Ga$_4$Au$_5$Ni in C2/m, #12 was studied in DFT-r2SCAN, where its orbital-resolved DOS at E$_F$ for Ni 3d (eV⁻¹ per Ni atom) equals 0.52, its orbital-resolved DOS at E$_F$ for Au 5d (eV⁻¹ per Au atom) equals 0.095, its orbital-resolved DOS at E$_F$ for Ga 4s (eV⁻¹ per Ga atom) equals 0.094 and its orbital-resolved DOS at E$_F$ for Ga 4p (eV⁻¹ per Ga atom) equals 0.37. Within DFT-r2SCAN, Ga$_2$CuRh$_4$Co in P4/mmm, #123 is found to have a saturation magnetic polarisation J$_s$ of 0.41 T and a spin polarization P at the Fermi energy of -17 %. Within DFT-r2SCAN, FeCoAs6 in C2/m is found to have a total magnetic moment per atom of 0.00 Bohr magnetons per atom. CrFeRuAl in Imm2 was studied in DFT-r2SCAN, where its total magnetic moment per atom equals 0.00 Bohr magnetons per atom. Ga$_2$Rh$_4$CoFe in P4/mmm, #123 was studied in DFT-r2SCAN, where its saturation magnetic polarisation J$_s$ equals 0.78 T and its spin polarization P at the Fermi energy equals -13 %. AgSeF6 in Fm-3m was studied in DFT-r2SCAN, where its ⟨V$_{Bader}$⟩(Ag) equals 17.4 Å3, its ⟨V$_{Bader}$⟩(Se) equals 8.2 Å3 and its ⟨V$_{Bader}$⟩(F) equals 15.7 Å3. Within DFT-r2SCAN, Al$_4$Sr in I4/mmm, #139 is found to have a V$_{zz}$ at the Sr nucleus of 1.68 ×10²¹ V/m², a (V$_{xx}$ − V$_{yy}$)/V$_{zz}$ at the Sr site of 0.00, a magnitude of the Sr quadrupole coupling constant of 12.4 MHz and a highest-frequency Sr NQR line of 2.07 MHz. Cr$_2$FeRbO$_8$ in Pnma, #62 was studied in DFT-HSE06, where its max. abs. magnetic moment per Fe atom (within atomic spheres) equals 4.03 μB. PtRh$_3$La$_2$Si$_4$ in P$\bar{4}$m2, #115 was studied in DFT-r2SCAN, where its E$_{form}$ equals -1.08 eV atom⁻¹. Within DFT-r2SCAN, CuNi$_4$Ca in F$\bar{4}$3m, #216 is found to have a V/N of 13.2 Å³/atom. RuTaBaAs$_2$ in I$\bar{4}$m2, #119 was studied in DFT-r2SCAN, where its V/N equals 22.4 Å³/atom. Within DFT-r2SCAN, Pt$_8$Nb in I4/mmm, #139 is found to have a maximum ρλ over the transport axes of 8.54 ×10⁻¹⁶ Ω m². Within DFT-r2SCAN, AgGa3Al4 in Imm2 is found to have a V$_{zz}$ at the Ag nucleus of -2.31 ×10²¹ V/m² and a (V$_{xx}$ − V$_{yy}$)/V$_{zz}$ at the Ag site of 0.86. Within DFT-r2SCAN, LiTlTiF6 in P312 is found to have a Ti–F nearest-neighbor distance of 1.88 angstrom, a Li–F nearest-neighbor distance of 2.02 angstrom and a Tl–F nearest-neighbor distance of 2.79 angstrom. La2Pd2Ga in C2/m was studied in DFT-r2SCAN, where its maximum ρλ over the transport axes equals 31.3 ×10⁻¹⁶ Ω m². Within DFT-r2SCAN, CuPtNi$_2$ in Cmmm, #65 is found to have an imaginary part of the interband dielectric function at 3 eV of 11 and an imaginary part of the interband dielectric function at 5 eV of 5.0. Within DFT-r2SCAN, PtSrGeO$_6$ in P$\bar{3}$1c, #163 is found to have an AFM–PM transition temperature T$_N$ of 291 K, a T$_{MFA}$ of 526 K, a Curie-Weiss temperature θ$_{CW}$ of 515 K, a magnon band width of 203 meV, a spin-wave velocity along the fastest direction of 8.1 km/s and a lowest magnon velocity of 1.2 km/s. Within r²SCAN shifted to the HSE06 gap, SnMg$_4$S$_6$ in Cc, #9 is found to have a RI (long-wavelength limit) of 2.14, an optical permittivity ε$_{opt}$ of 4.59, a refractive index at 589 nm of 2.23, a long-wavelength Δn of 0.092, an optical anisotropy Δn (589 nm) of 0.111 and an Abbe number (ν$_d$) of 18. Within DFT-r2SCAN, Co$_2$SrSi in R$\bar{3}$m, #166 is found to have a V/N of 19.4 Å³/atom. Within DFT-r2SCAN, Zn$_2$EuSrO$_2$S$_2$ in P3m1, #156 is found to have a total magnetic moment per atom of 0.87 Bohr magnetons per atom. ScBi$_2$Ba$_3$O$_9$ in P$\bar{3}$m1, #164 was studied in DFT-r2SCAN, where its Ba 5p electron count per atom (filled states) equals 5.9, its mean energy of the filled barium 5p states measured from the Fermi level equals -12.32 eV, its Bi 6s electron count per atom (filled states) equals 1.1, its mean energy of the filled bismuth 6s states measured from the Fermi level equals -9.67 eV, its Bi 6p electron count per atom (filled states) equals 1.1 and its mean energy of the filled bismuth 6p states measured from the Fermi level equals -5.35 eV. GaInAu$_5$ in P4/mmm, #123 was studied in DFT-r2SCAN, where its orbital-resolved DOS at E$_F$ for Au 5d (eV⁻¹ per Au atom) equals 0.085, its orbital-resolved DOS at E$_F$ for In 5s (eV⁻¹ per In atom) equals 0.12, its orbital-resolved DOS at E$_F$ for In 5p (eV⁻¹ per In atom) equals 0.35, its orbital-resolved DOS at E$_F$ for Ga 4s (eV⁻¹ per Ga atom) equals 0.080 and its orbital-resolved DOS at E$_F$ for Ga 4p (eV⁻¹ per Ga atom) equals 0.35. PtNb$_6$Ta in Amm2, #38 was studied in DFT-r2SCAN, where its shear elastic modulus equals 66.7 GPa, its elastic modulus equals 180 GPa, its Poisson coefficient equals 0.35, its mass density equals 11.1 g/cc, its B equals 198 GPa and its universal anisotropy index A^U equals 0.27. Within DFT-r2SCAN, IrRhSrP$_2$ in P3$_2$21, #154 is found to have an in-plane electron effective mass m*$_{ab}$ of 1.7 m₀ and an electron effective mass along the c axis of 1.1 m₀.